First-principles data

With r2SCAN meta-GGA, we obtain for BiAl7V24O72 (P-1) a net moment of 0.00 μB/atom. With r2SCAN with the RPA's correction, we obtain for a neutral vacant Pd site (Va_Pd) in Li-Pd-Al compound LiPd₂Al (Fm3̄m, #225) an energy of a vacancy of Pd with the RPA's correction of 1.92 eV. Calculations on CsPd2Sn (Pmmn) with r2SCAN meta-GGA yield a volume of 29.8 Å³/atom. With HSE06 hybrid DFT, we obtain for the barium vanadium oxide BaV₃O₈ (P2₁/m, #11) a theoretical band gap of 2.98 eV. Calculations on α-titanium with r2SCAN meta-GGA yield a mean linear thermal expansion at 300 K in the full quasi-harmonic approximation by r2SCAN of 7.7 10⁻⁶/K and a share of the positive part of the expansion at 300 K that modes with a negative Grüneisen parameter cancel, by r2SCAN of 0.00 %. Measurements on it find a linear thermal expansion coefficient of 8.9 10⁻⁶/K (in-plane of sheet). Calculations on the titanium selenide Ti₃Se₄ (P6₃/m, #176) with r2SCAN+rVV10 yield an energy of formation of -1.37 eV/atom. With learned potential, on a structure that it relaxed and DFT didn't, we obtain for the Rb₂CeTe₃O₁₂(011̄2) surface (R3̄m, #166) (slab: large) an adsorption energy of OH by a learned potential, on a structure that it relaxed and DFT didn't of 1.924 eV. Calculations on Ruddlesden-Popper strontium orthotitanate (I4/mmm, #139) with r2SCAN+rVV10 yield a net moment of 0.00 μB/atom.